r²SCAN+rVV10//rev-vdW-DF2 gives IrP2 in P21/c (remark: not checked against measurements) a harmonic enthalpy of formation at 298 K (from solid Ir and black phosphorus) of -0.823 eV/atom.

RPBE//rev-vdW-DF2 predicts that RuAl6 in Cmcm, orthorhombic (remark: has imaginary modes) has a harmonic enthalpy of formation at 298 K of -0.315 eV/atom.

optB88-vdW//rev-vdW-DF2 predicts that ZrI4 in C2/c, monoclinic (remark: not checked against measurements; has imaginary modes) has a harmonic enthalpy of formation at 298 K (from solid Zr and I2 gas at 1 bar) of -1.310 eV/atom.

rev-vdW-DF2 predicts that NaCl-type RhH (remark: not checked against measurements) has a harmonic enthalpy of formation at 298 K (from solid Rh and H2 gas at 1 bar) of 0.040 eV/atom.

optB88-vdW//rev-vdW-DF2 predicts that Ni2P in P-62m (remark: not checked against measurements) has a harmonic enthalpy of formation at 298 K (from solid Ni and black phosphorus) of -0.429 eV/atom.

RPBE//rev-vdW-DF2 gives zinc blende CoN (remark: not checked against measurements; has imaginary modes) a harmonic enthalpy of formation at 298 K (from solid Co and N2 gas at 1 bar) of 0.273 eV/atom.

optB88-vdW//rev-vdW-DF2 predicts that beta-PtI2 in P21/c (remark: not checked against measurements) has a harmonic enthalpy of formation at 298 K (from solid Pt and I2 gas at 1 bar) of -0.430 eV/atom.

optB88-vdW//rev-vdW-DF2 predicts that ε-HfH2 (remark: not checked against measurements) has a harmonic enthalpy of formation at 298 K (from solid Hf and H2 gas at 1 bar) of -0.467 eV/atom.

rev-vdW-DF2 gives CuAl2-type Mo2B (remark: not checked against measurements) a harmonic enthalpy of formation at 298 K of -0.331 eV/atom.